Computed values

LaRhPdSbAs [P4/nmm]
functional: LDA
mean density of states in a window of roughly ±0.4 eV centred on E$_F$: 0.457 states/eV per atom

A15 V$_3$Pt [Pm$\bar{3}$n], vanadium-site W, 1 out of 24
functional: r²SCAN
mean density of states in a window of roughly ±0.4 eV centred on E$_F$: 1.151 states/eV per atom

tetragonal Pt$_5$Zn [P4/mmm], Pt-site Ga (site 2 of 3), 1 out of 20
functional: HISS
mean density of states in a window of roughly ±0.4 eV centred on E$_F$: 0.617 states/eV per atom

hexagonal SrHfCu$_4$Al$_2$ [P$\bar{6}$m2]
functional: GGA-PBEsol
mean density of states in a window of roughly ±0.4 eV centred on E$_F$: 0.467 states/eV per atom

triclinic antimony monophosphide [P$\bar{1}$], neutral interstitial O, supercell of 36 atoms
functional: LDA
mean density of states in a window of roughly ±0.4 eV centred on E$_F$: 0.225 states/eV per atom

tetragonal Fe$_4$CoNi$_{15}$ [P4/mmm], Fe-site Al (site 1 of 2), 25% Al substitution
functional: LDA
mean density of states in a window of roughly ±0.4 eV centred on E$_F$: 1.076 states/eV per atom
spin polarization near the Fermi level: -53.82 %
net spin magnetic moment per cell: 17.94 μ_B
largest local spin magnetic moment μ$_{spin}$: 2.757 μ_B

tetragonal TiTaNbMn$_3$ [I4/mmm]
functional: GAM
mean density of states in a window of roughly ±0.4 eV centred on E$_F$: 0.655 states/eV per atom
spin polarization near the Fermi level: -34.63 %
largest local spin magnetic moment μ$_{spin}$: 0.614 μ_B

tetragonal ordered Hf$_{0.5}$Ti$_{1.5}$Cu [P4mm], neutral Hf antisite on the Cu site (13-fold site), supercell of 24 atoms
functional: HSE06
mean density of states in a window of roughly ±0.4 eV centred on E$_F$: 0.625 states/eV per atom

PtAg7 [Fm-3m], neutral N interstitial, 32-atom cell
functional: r²SCAN+SOC
mean density of states in a window of roughly ±0.4 eV centred on E$_F$: 0.270 states/eV per atom

TiTaV2O6 [R3], W substituting for V (site 1 of 2), 1 in 8
functional: r²SCAN
remark: doubtful: the average over energy may be far from the value at the Fermi level itself, and can even change the other way
mean density of states in a window of roughly ±0.4 eV centred on E$_F$: 0.273 states/eV per atom

rhombohedral CaYS$_2$ [R$\bar{3}$m]
functional: HSE06
mean density of states in a window of roughly ±0.4 eV centred on E$_F$: 0.290 states/eV per atom

tetragonal HfNiAl$_5$ [P4/mmm], Hf-site Sc, 1 out of 4
functional: LDA
mean density of states in a window of roughly ±0.4 eV centred on E$_F$: 0.368 states/eV per atom

HfCr3 [C2/m], Sc substituting for Hf (16-fold site), 1 in 9
functional: mBEEF
mean density of states in a window of roughly ±0.4 eV centred on E$_F$: 0.820 states/eV per atom

Fe3PtPd2Ni2 [Cm], neutral Pd-on-Fe antisite (next to 2 Fe, 4 Ni, 4 Pd and 2 Pt), 32-atom cell
functional: r²SCAN
mean density of states in a window of roughly ±0.4 eV centred on E$_F$: 0.700 states/eV per atom
spin polarization near the Fermi level: -59.55 %
net spin magnetic moment per cell: 43.45 μ_B
largest local spin magnetic moment μ$_{spin}$: 3.317 μ_B

2H-TaS2 [P63/mmc], Hf substituting for Ta, 7.14% Hf
functional: HSE06+D3(BJ)
remark: doubtful: the cells may differ in a second way, such as a distortion that only some of them made, so their differences needn't come from the stated change
mean density of states in a window of roughly ±0.4 eV centred on E$_F$: 0.360 states/eV per atom

monoclinic Ti$_{11}$SbAl$_4$C$_8$ [Pm], two solute atoms near each other
functional: HSE06
mean density of states in a window of roughly ±0.4 eV centred on E$_F$: 0.276 states/eV per atom

trigonal Nb$_3$MoCo$_8$ [P3m1], neutral Nb vacancy defect (next to 12 Co, 1 Mo and 3 Nb), supercell of 36 atoms
functional: r²SCAN
mean density of states in a window of roughly ±0.4 eV centred on E$_F$: 1.063 states/eV per atom
spin polarization near the Fermi level: -29.00 %
net spin magnetic moment per cell: 43.03 μ_B
largest local spin magnetic moment μ$_{spin}$: 1.834 μ_B

Sc2CS [R-3m], neutral C vacancy, 28-atom cell
functional: GGA-PBEsol
mean density of states in a window of roughly ±0.4 eV centred on E$_F$: 0.210 states/eV per atom

B2 TiCo, Ti-site Ag, 25% Ag substitution
functional: revTPSS
mean density of states in a window of roughly ±0.4 eV centred on E$_F$: 0.771 states/eV per atom
spin polarization near the Fermi level: 2.69 %
net spin magnetic moment per cell: 0.471 μ_B
largest local spin magnetic moment μ$_{spin}$: 0.208 μ_B

HfNi4Au [F-43m], Pd substituting for Ni, 1 in 16
functional: HSE03
mean density of states in a window of roughly ±0.4 eV centred on E$_F$: 0.472 states/eV per atom

trigonal HfWC [P31m], W-site Nb, 16.7% Nb substitution
functional: LDA
mean density of states in a window of roughly ±0.4 eV centred on E$_F$: 0.529 states/eV per atom

trigonal YAuIn [P31m], neutral Y antisite on the In site, supercell of 27 atoms
functional: TASK
mean density of states in a window of roughly ±0.4 eV centred on E$_F$: 0.364 states/eV per atom

tetragonal Cs$_2$TaClBr$_5$ [I4mm]
functional: LAK
mean density of states in a window of roughly ±0.4 eV centred on E$_F$: 0.790 states/eV per atom

cubic ordered Ba$_{0.5}$Sr$_{0.5}$Mg$_2$ [F$\bar{4}$3m], neutral Mg vacancy defect, supercell of 24 atoms
functional: r²SCAN
mean density of states in a window of roughly ±0.4 eV centred on E$_F$: 0.786 states/eV per atom